formula, system, functional, remark, result
P substituting for Sn in free-standing monolayer 1T-SnS2, -, rev-vdW-DF2, not checked against measurements, formation energy when neutral (from black P and α-Sn) 1.84 eV
(0001) face of beta-Si3N4 carrying 6.0 silicon-hydrogen bonds and 6.0 NH groups per square nanometre, "reaction Si-H* + BuSH → Si-SBu* + H2 (BuSH = butanethiol), 1.50 nm² cell, gas at 10 Pa", transition-state theory on HSE06-D3(BJ)//r2SCAN+rVV10, r2SCAN+rVV10 missed its lab check on sticking probabilities, "log₁₀ of the net reaction rate per surface site (s⁻¹) at 150 °C, side reactions ignored -17.9; log₁₀ of the net reaction rate per surface site (s⁻¹) at 250 °C, side reactions ignored -14.7; log₁₀ of the net reaction rate per surface site (s⁻¹) at 350 °C, side reactions ignored -12.4; log₁₀ of the net reaction rate per surface site (s⁻¹) at 450 °C, side reactions ignored -10.8"
the reaction SiCl2OH* → SiCl2* + OH* on Si-terminated Mo3Si(110), -, r2SCAN+rVV10//rev-vdW-DF2, the same calculation in rev-vdW-DF2 missed its lab check, activation energy from the adsorbed reactant 0.64 eV
a free-standing (100) film of 8 cation layers cut from tetragonal (P42/nmc) HfO2, "indexed on a 3.6 × 3.6 × 5.2 Å cell, 2×1 cell, bare", r2SCAN+rVV10, not checked against measurements, parent-crystal ΔE vs. bulk monoclinic (P21/c) 127.8 meV per cation